Formula & Symmetry & Case & Theory & Remark & Result \\
\hline
AsNb & I4$_{1}$md, no. 109 & freestanding 1.13-nm-thick (112)-oriented thin film, [11$\bar{1}$] transport at 300 K, 10 atomic planes, top and bottom surfaces differ, upper one terminated by Nb & RPBE on rescaled r2SCAN geometries & not checked against measurements; functionals differ widely on its moments & ballistic conductance per width (Fermi level shifted by -0.2 eV) 1.56 G₀/nm; ballistic conductance per width (Fermi level shifted by -0.1 eV) 2.26 G₀/nm; ballistic conductance per width (Fermi level shifted by +0.1 eV) 2.98 G₀/nm; ballistic conductance per width (Fermi level shifted by +0.2 eV) 2.81 G₀/nm \\
PTa & I4$_{1}$md, no. 109 & freestanding 1.14-nm-thick (001)-oriented thin film, asymmetric slab of 8 atomic layers, Ta-terminated top surface, T = 300 K, transport along the lower-conductivity in-plane <100> direction & r²SCAN & not checked against measurements; magnetic here, unlike the bulk, perhaps spuriously; functionals differ widely on its moments & ballistic conductance per width 3.96 G₀/nm; ballistic conductance per cross-sectional area 0.269 ×10¹⁵ S/m²; ratio to the bulk's ballistic conductance per area 5.27; ratio to the bulk's conductivity (at the same constant relaxation time) 3.44; share of the ballistic conductance in the majority spin channel 54 % \\
Mo & Im$\bar{3}$m, no. 229 & freestanding 1.1-nm-thick (100)-oriented thin film, thickness: 7 atomic layers, top-side adsorbate: ordered N at 10.1 atoms/nm², temperature: 300 K, transport direction: [011] & RPBE on rescaled r2SCAN geometries & not checked against measurements & ballistic conductance per width 11.5 G₀/nm; ballistic conductance per cross-sectional area 0.805 ×10¹⁵ S/m²; ratio to the bulk's ballistic conductance per area 0.689; ratio to the bulk's conductivity (at the same constant relaxation time) 0.326; share of the ballistic conductance in the majority spin channel 54 % \\
Ta & Im-3m & free-standing 0.66 nm thick (100) film, 4 atomic layers, 300 K, current along [001] & PBEsol + non-self-consistent spin-orbit coupling on rescaled r2SCAN geometries & not checked against measurements & ballistic conductance per width (Fermi level shifted by -0.2 eV) 9.07 G₀/nm; ballistic conductance per width (Fermi level shifted by -0.1 eV) 8.49 G₀/nm; ballistic conductance per width (Fermi level shifted by +0.1 eV) 7.98 G₀/nm; ballistic conductance per width (Fermi level shifted by +0.2 eV) 8.09 G₀/nm \\
NiSi$_{2}$ & Fm$\bar{3}$m, no. 225 & freestanding 0.62-nm-thick (111)-oriented thin film, 6 atomic layers, Si termination top and bottom, bulk-truncated d$_{12}$(Si–Ni) = 0.78 Å, ordered Cl adatoms (8 nm⁻²) on the top face only, 300 K, I ∥ [10$\bar{1}$] & r²SCAN & not checked against measurements & ballistic conductance per width 5.58 G₀/nm; ballistic conductance per cross-sectional area 0.696 ×10¹⁵ S/m²; ratio to the bulk's ballistic conductance per area 1.26; ratio to the bulk's conductivity (at the same constant relaxation time) 1.16 \\
Ru & P6$_{3}$/mmc, no. 194 & freestanding 0.64-nm-thick (0001)-oriented thin film, thickness: 3 atomic layers, top-side adsorbate: ordered H at 7.9 atoms/nm², temperature: 300 K, transport direction: [1$\bar{1}$00] & RPBE on rescaled r2SCAN geometries & not checked against measurements & ballistic conductance per width 12.4 G₀/nm; ballistic conductance per cross-sectional area 1.49 ×10¹⁵ S/m²; ratio to the bulk's ballistic conductance per area 1.08; ratio to the bulk's conductivity (at the same constant relaxation time) 0.837; ratio to the clean film's ballistic conductance (along the same crystal direction) 0.948 \\
MoP & P$\bar{6}$m2, no. 187 & freestanding 1.12-nm-thick (10$\bar{1}$0)-oriented thin film, asymmetric slab of 8 atomic layers, ordered N adlayer of 9.7 atoms/nm² on the P-terminated top surface, T = 300 K, transport along [1$\bar{2}$10] & PBEsol on rescaled r2SCAN geometries & not checked against measurements & ballistic conductance per width (Fermi level shifted by -0.2 eV) 9.73 G₀/nm; ballistic conductance per width (Fermi level shifted by -0.1 eV) 9.34 G₀/nm; ballistic conductance per width (Fermi level shifted by +0.1 eV) 8.44 G₀/nm; ballistic conductance per width (Fermi level shifted by +0.2 eV) 8.18 G₀/nm \\
RuAl & Pm-3m & free-standing 0.78 nm thick (111) film, 9 atomic layers, both faces Al-terminated, with 6.5 N atoms/nm² adsorbed in an ordered layer on the top face, 300 K, current along [10-1] & r²SCAN & not checked against measurements; the adsorbed layer is unstable against desorbing as molecules & ballistic conductance per width (Fermi level shifted by -0.2 eV) 5.80 G₀/nm; ballistic conductance per width (Fermi level shifted by -0.1 eV) 5.14 G₀/nm; ballistic conductance per width (Fermi level shifted by +0.1 eV) 4.33 G₀/nm; ballistic conductance per width (Fermi level shifted by +0.2 eV) 4.77 G₀/nm \\
Cu & Fm$\bar{3}$m, no. 225 & freestanding 1.07-nm-thick (100)-oriented thin film, thickness: 6 atomic layers, top-side adsorbate: ordered H at 7.8 atoms/nm², temperature: 300 K, transport direction: [011] & PBEsol on rescaled r2SCAN geometries & not checked against measurements & ballistic conductance per width 10.8 G₀/nm; ballistic conductance per cross-sectional area 0.786 ×10¹⁵ S/m²; ratio to the bulk's ballistic conductance per area 0.664; ratio to the bulk's conductivity (at the same constant relaxation time) 0.483; ratio to the clean film's ballistic conductance (along the same crystal direction) 0.688 \\
Al$_{3}$Sc & Pm$\bar{3}$m, no. 221 & freestanding 0.72-nm-thick (110)-oriented thin film, thickness 5 atomic layers, two Al-terminated surfaces, plus an ordered top-side H adlayer, areal density 4.2 at./nm², T = 300 K, I ∥ [001] & RPBE on rescaled r2SCAN geometries & not checked against measurements & ballistic conductance per width 6.59 G₀/nm; ballistic conductance per cross-sectional area 0.699 ×10¹⁵ S/m²; ratio to the bulk's ballistic conductance per area 1.22; ratio to the bulk's conductivity (at the same constant relaxation time) 0.812; ratio to the clean film's ballistic conductance (along the same crystal direction) 0.901 \\
Ir & Fm-3m & free-standing 0.67 nm thick (111) film, 3 atomic layers, 300 K, current along [1-21] & PBEsol + non-self-consistent spin-orbit coupling on rescaled r2SCAN geometries & not checked against measurements & ballistic conductance per width (Fermi level shifted by -0.2 eV) 16.7 G₀/nm; ballistic conductance per width (Fermi level shifted by -0.1 eV) 17.0 G₀/nm; ballistic conductance per width (Fermi level shifted by +0.1 eV) 15.9 G₀/nm; ballistic conductance per width (Fermi level shifted by +0.2 eV) 14.1 G₀/nm \\
Rh & Fm$\bar{3}$m, no. 225 & freestanding 0.76-nm-thick (100)-oriented thin film, 4 ML, T = 300 K, I ∥ [011] & PBEsol + non-self-consistent spin-orbit coupling on rescaled r2SCAN geometries & not checked against measurements; functionals differ widely on its moments & ballistic conductance per width 22.0 G₀/nm; ballistic conductance per cross-sectional area 2.26 ×10¹⁵ S/m²; ratio to the bulk's ballistic conductance per area 0.988; ratio to the bulk's conductivity (at the same constant relaxation time) 0.611 \\
Pt & Fm-3m & free-standing 0.45 nm thick (111) film, 2 atomic layers, 300 K, current along [10-1] & GGA-PBEsol & not checked against measurements & ballistic conductance per width 12.1 G₀/nm; ballistic conductance per cross-sectional area 2.07 ×10¹⁵ S/m²; ratio to the bulk's ballistic conductance per area 0.967; ratio to the bulk's conductivity (at the same constant relaxation time) 0.868 \\
NTi & Fm$\bar{3}$m, no. 225 & freestanding 0.64-nm-thick (100)-oriented thin film, thickness: 3 atomic layers, top-side adsorbate: ordered F at 5.6 atoms/nm², temperature: 300 K, transport direction: [011] & r²SCAN & not checked against measurements & ballistic conductance per width 7.51 G₀/nm; ballistic conductance per cross-sectional area 0.916 ×10¹⁵ S/m²; ratio to the bulk's ballistic conductance per area 0.729; ratio to the bulk's conductivity (at the same constant relaxation time) 0.634; ratio to the clean film's ballistic conductance (along the same crystal direction) 0.777 \\
AsTa & I4$_{1}$md, no. 109 & freestanding 1.72-nm-thick (100)-oriented thin film, 10 ML, T = 300 K, I ∥ [001] & PBEsol + non-self-consistent spin-orbit coupling on rescaled r2SCAN geometries & not checked against measurements & ballistic conductance per width 1.76 G₀/nm; ballistic conductance per cross-sectional area 0.0796 ×10¹⁵ S/m²; ratio to the bulk's ballistic conductance per area 4.08; ratio to the bulk's conductivity (at the same constant relaxation time) 2.08 \\
Au & Fm$\bar{3}$m, no. 225 & freestanding 1.86-nm-thick (100)-oriented thin film, 9 ML, T = 300 K, I ∥ [001] & PBEsol + non-self-consistent spin-orbit coupling on rescaled r2SCAN geometries & not checked against measurements & ballistic conductance per width (Fermi level shifted by -0.2 eV) 18.6 G₀/nm; ballistic conductance per width (Fermi level shifted by -0.1 eV) 19.0 G₀/nm; ballistic conductance per width (Fermi level shifted by +0.1 eV) 20.1 G₀/nm; ballistic conductance per width (Fermi level shifted by +0.2 eV) 20.5 G₀/nm \\